Simulation summary

interstitial hydrogen near the interfaces of SiO₂ with the two polar faces of 4H-SiC (model 3), 5.0 Å into the amorphous SiO2 from interface 1, the Si face, (0001), of 4H-SiC against SiO2, bonded to 1 O at charge +1, bonded to 1 Si at charge -1 | HISS (remark: one site in one model; the same calculation in HSE06 missed its lab check) | U_eff = E(q+1) + E(q−1) − 2E(q) at q = 0 -1.03 eV
ordered Ga₀.₇₅Al₀.₂₅P in P4̄3m, No. 215, Ag_{Al}, an ordered alloy | hybrid DFT (HSE06) (remark: less sure for a partly filled d or f shell) | E(0/-1) - E_VBM 0.50 eV | E_CBM - E(0/-1) 1.79 eV | E(-1/-2) - E_VBM 0.92 eV | E_CBM - E(-1/-2) 1.37 eV
H₂ adsorbate on Ru(0001) with a preadsorbed Me-amd density of 3.1 nm⁻², 1.59 nm² cell, Me-amd: N,N'-dimethylacetamidinate | rev-vdW-DF2 (remark: an adsorbed state may be short-lived) | net Bader charge of the adsorbate -0.08 e | change in work function due to adsorption -0.12 eV | upper end of the adsorbate's harmonic vibrational spectrum 2204 cm-1
gaseous W(CO)3(NH3), name: amminetricarbonyltungsten | binary-encounter-Bethe (BEB) theory on G0W0 levels//ωB97X-D3(BJ) (remark: not checked against measurements) | 8 eV total electron ionisation (EI) cross-section 0.503 Å² | 10 eV total electron ionisation (EI) cross-section 1.89 Å² | 12 eV total electron ionisation (EI) cross-section 3.10 Å² | 15 eV total electron ionisation (EI) cross-section 5.00 Å² | 20 eV total electron ionisation (EI) cross-section 8.99 Å² | 30 eV total electron ionisation (EI) cross-section 14.7 Å²
amorphous Ga-Zn oxide (Ga:Zn = 2:1), Ga atom (with a share of the trapped electrons; neighbours O at 1.89, 1.89 and 1.92 Å; nearest metal Ga at 2.51 Å; 1.46 Å from the defect) at an O vacancy (charge 0; the missing O was bonded to 2 Ga and 1 Zn; nearest metals Ga at 1.5 Å, Ga at 1.6 Å, Zn at 3.3 Å, Ga at 3.3 Å and Ga at 3.5 Å) | HSE06 ΔSCF on r2SCAN geometries (remark: not checked against measurements; a learned potential made the glass) | ΔBE(Ga 2p) relative to the Ga mean in the defect-free film -0.73 eV
scission of surface-bound (CH₃)₂NNH₂ into surface-bound N(CH₃)₂ and NH₂ on Mo(110) predosed with O to 10.7 atoms/nm², 1.12 nm² cell | rev-vdW-DF2 (remark: this method missed its lab check on clean surfaces' barriers; the layer rearranges into a higher form than its reference, and a lower one may exist; the layer has a lower arrangement that the search missed) | barrier height from the adsorbed reactant to the transition state 0.74 eV
clean (1̄11)-oriented monoclinic ZrO₂ surface, surface O atom (bonded to Zr, and to C of the adsorbate; 0.5 Å above the adsorbate-free surface's top heavy atom) beside reacted CF2 (split into CF (on O and Zr) and F (on Zr)), coverage 0.75 per nm² | HSE06 ΔSCF on r2SCAN+rVV10 geometries (remark: its lab check passed, but had no case like this; other products may be lower) | O 1s BE (vs. E_vac of the adsorbate-free surface, one-point calibration to experiment) 537.82 eV | O 1s binding energy shift relative to the substrate peak 2.64 eV
the aqueous cleavage of the Si-Si bond of SiH3-SiH3 (a cluster model of silicon) by HF2⁻, 1 further explicit water, etchant at 1 mol/L, associative path | LC-ωPBE-D3(BJ)/SMD//B3LYP-D4 (remark: this method missed its lab check; in ωB97M-V/SMD it lies below a neighboring minimum, so is no barrier from that side; the vibrations don't confirm a saddle; with so few waters the separated reactants lie too high, so the etchant seems too reactive) | ΔG of TS1 for Si-F bond formation at 25 °C with respect to the separate reactants 68.4 kJ mol⁻¹
V_W in the near-interface region of amorphous Al₂O₃ on a WSe₂ monolayer, 3.2 Å into the monolayer WSe2 from interface 2, at a site bonded to 6 Se | HSE06+D3(BJ) (remark: one site in one model; this method missed its lab check) | Fermi contact coupling of 77Se at the atom carrying the most spin, charge state +1 17.3 MHz
Sr/Ta co-substituted HfO₂ (monoclinic, P21/c) with cation fractions of 6.25% and 12.5%, respectively, stress-free, one quasi-random Hf26Ta4Sr2O64 cell | r2SCAN+rVV10 (remark: not checked against measurements) | mean optical dielectric constant 4.65
reaction Al(CH3CH(CH2)CH3)(hfac)* → Al(CH3CH(CH2)CH3)* + hfac* on Al/Cu-terminated θ-CuAl2(101), hfac: hexafluoroacetylacetonate | RPBE//rev-vdW-DF2 (remark: the saddle has no imaginary mode on a rigid slab) | barrier height from the adsorbed reactant to the transition state 1.24 eV
(101) face of α-cristobalite (SiO₂) bearing 4.9 single silanols (≡Si–OH) per square nanometre, reaction O-InMe2* + glycol → O-InMe(OCH2CH2OH)* + CH4 (co-reactant's ligand exchange; following O-H* + InMe3 → O-InMe2* + CH4; the grafted In is bonded to one O and one OH of the surface), 1.63 nm² cell | r2SCAN+rVV10 (remark: this method missed its lab check on barriers) | activation energy E_a measured from the adsorbed state 1.07 eV | energy of the activated complex with the isolated reactants taken as zero -0.13 eV | backward activation energy from the adsorbed product complex 1.09 eV
4H-silicon carbide, Al_{Si}-Fᵢ, on the hexagonal site of Si, net spin 0 μB at charge 0 and 1 μB at charge -1, in a metastable form at charge 0 | hybrid DFT (HSE06) (remark: one charge is never the lowest (negative U); one vibration describes it poorly; from an extrapolated curve; such values missed their lab check) | Huang–Rhys factor S for relaxation in charge state -1 from the geometry of charge state 0 97
reaction SiCl* → Cl* + Si* on Si-terminated TaSi2(10-12) precovered with 11.8 Si per nm², 1.53 nm² cell | rev-vdW-DF2 (remark: not checked against measurements; the surface itself rearranges; the layer rearranges into a higher form than its reference, and a lower one may exist) | reaction energy with each species adsorbed separately -0.28 eV
the gas-phase dissociation ScH(NMe2)2 → ScH(NMe2) + NMe2 | B2GP-PLYP-D3(BJ)//ωB97X-D3(BJ) (remark: not checked against measurements) | BDE at 0 K 3.93 eV
amorphous In-Ga-Zn-O (In:Ga:Zn = 1:3:2), Ga atom (bonded to 4 O; to 5 O without the defect; 2.31 Å from the defect) at an O vacancy holding one H (charge +1; as H on metal; the missing O was bonded to 2 Ga and 2 Zn; nearest metals Zn at 1.7 Å, Ga at 1.9 Å, Ga at 2.3 Å, Zn at 2.4 Å and Ga at 3.4 Å) | LAK on r2SCAN geometries (remark: such values missed their lab check; a learned potential made the glass) | ⁷¹Ga quadrupolar coupling constant C_Q 17.7 MHz